When CuAu₈Zn₂ [No. 12] is calculated with DFT-r2SCAN, the n(Cu 3d) per atom summed over filled states is 9.8, the occupied Cu 3d band center relative to the Fermi level is -2.26 eV, the n(Au 5d) per atom summed over filled states is 9.8, the occupied Au 5d band center relative to the Fermi level is -4.63 eV, the n(Zn 3d) per atom summed over filled states is 10 and the occupied Zn 3d band center relative to the Fermi level is -7.77 eV. When CsLaTe₂ [No. 166] is calculated with r²SCAN+rVV10, the n(Cs 5p) per atom summed over filled states is 6.0, the occupied Cs 5p band center relative to the valence band maximum is -8.22 eV, the n(La 5d) per atom summed over filled states is 1.8, the n(La 4f) per atom summed over filled states is 0.2, the occupied La 4f band center relative to the valence band maximum is -0.64 eV and the n(Te 5s) per atom summed over filled states is 1.8.